DFT results

NiZn (space group C2/m) by r²SCAN -> Zn quadrupolar coupling magnitude 9.51 MHz, highest pure quadrupole resonance frequency of zinc 2.85 MHz
AlTe<sub>4</sub>V<sub>2</sub> (space group Fd-3m) by r²SCAN+rVV10 -> ω<sub>p</sub> 0.51 eV, Fermi velocity v<sub>F</sub> (rms) 1.19 ×10⁵ m/s, interconnect figure of merit ρλ 277 ×10⁻¹⁶ Ω m², spin polarization of the current 100 %
Al<sub>3</sub>Hf<sub>4</sub>N<sub>3</sub>Y<sub>2</sub> (space group C2/c) by r²SCAN -> Hf–N nearest-neighbor distance 2.20 Å, Y–N nearest-neighbor distance 2.48 Å, shortest Al–Al bond length 2.84 Å
CaMn3Al9 (space group C2/m) by r²SCAN -> maximum spin moment within an atomic sphere 2.83 Bohr magnetons
Sr4In3Al (space group Pmm2) by r²SCAN -> In–Al nearest-neighbor distance 2.95 Å, shortest In–In bond length 3.03 Å, Sr–In nearest-neighbor distance 3.45 Å, Sr–Al nearest-neighbor distance 3.47 Å
rock salt lanthanum nitride by r²SCAN shifted to the HSE06 gap -> long-wavelength index of refraction 3.13, high-frequency dielectric constant 9.78, refractive index at 589 nm 2.64, photon energy at which the direct absorption coefficient reaches 1 μm⁻¹ 0.97 eV, calculated absorption onset relative to the band gap 0.18 eV, photon energy at which the direct absorption coefficient reaches 10 μm⁻¹ 1.09 eV
CrGdO<sub>6</sub>Se (space group P-31c) by r²SCAN+U -> electron band mass 2.00 m0
Cu<sub>2</sub>Mg<sub>2</sub>Sr (space group I4/mmm) by r²SCAN -> ⟨q<sub>Bader</sub>⟩(Sr) 1.34 e, ⟨q<sub>Bader</sub>⟩(Mg) 1.24 e, ⟨q<sub>Bader</sub>⟩(Cu) -1.91 e
Co<sub>2</sub>Ni<sub>4</sub>PdSe<sub>12</sub> (space group C2/m) by r²SCAN+rVV10 -> ⟨q<sub>Bader</sub>⟩(Ni) 0.46 e, ⟨q<sub>Bader</sub>⟩(Co) 0.54 e, ⟨q<sub>Bader</sub>⟩(Pd) 0.11 e, ⟨q<sub>Bader</sub>⟩(Se) -0.25 e
Hg2SiSe4 (space group I-4) by r²SCAN+rVV10 -> energy above the ground-state hull 0.0 meV/atom, cohesive energy per atom 2.81 eV per atom, crystallographic density D<sub>x</sub> 6.85 g/cm³, formation energy with SOC -0.376 eV per atom
NiAuSn4 (space group P21/c) by r²SCAN -> E<sub>f</sub> -0.04 eV per atom
Mg3Ag2Al (space group P4/mmm) by r²SCAN -> E<sub>f</sub> -0.12 eV per atom